Computed values

| Crystal | Space group | System | Method | Result |
|---|---|---|---|---|
| α-Al₂O₃ | R3̄c | La–Y complex (LaAl–YAl), charge +1, spin 1/2, about C1 symmetry, nucleus: O with 4 Al at 1.82 to 1.98 Å, 2.76 Å from the atom with the most spin | HSE06 hybrid DFT | ¹⁷O hyperfine coupling (Axx + Ayy + Azz)/3 -3.25 MHz; A_dip(¹⁷O) (A∥ = A_iso + 2A_dip) -3.69 MHz; ¹⁷O nuclear quadrupole coupling e²Qq/h 2.32 MHz; EFG asymmetry (Vxx − Vyy)/Vzz 0.42; integrated spin magnetization in the atom's Voronoi volume 0.019 electrons; net s-electron spin within the atom's projector augmented-wave sphere 0.001 electrons |
| monoclinic HfO₂ | P2₁/c | C–Cu complex (C_O–Cuᵢ), charge 0, spin 1/2, on the O site with 4 Hf at a mean 2.20 Å, about C1 symmetry, nucleus: O with 1 Cu at 1.98 Å and 3 Hf at 2.11 to 2.20 Å, 3.04 Å from the atom with the most spin | HSE06 hybrid DFT | ¹⁷O hyperfine coupling (Axx + Ayy + Azz)/3 -4.78 MHz; A_dip(¹⁷O) (A∥ = A_iso + 2A_dip) -3.51 MHz; ¹⁷O nuclear quadrupole coupling e²Qq/h -1.77 MHz; EFG asymmetry (Vxx − Vyy)/Vzz 0.57; integrated spin magnetization in the atom's Voronoi volume 0.017 electrons; net s-electron spin within the atom's projector augmented-wave sphere 0.001 electrons |
| m-ZrO₂ | - | Ti–vacancy complex (TiZr–VO), charge -1, spin 1/2, on the O site with 3 Zr at a mean 2.09 Å, about C1 symmetry, nucleus: O with 3 Zr at 2.12 to 2.20 Å and 1 Ti at 2.40 Å, 2.4 Å from the atom with the most spin | PBEsol on HSE06 geometries | ¹⁷O hyperfine coupling (Axx + Ayy + Azz)/3 -3.61 MHz; A_dip(¹⁷O) (A∥ = A_iso + 2A_dip) -0.76 MHz; ¹⁷O nuclear quadrupole coupling e²Qq/h -1.00 MHz; integrated spin magnetization in the atom's Voronoi volume 0.009 electrons |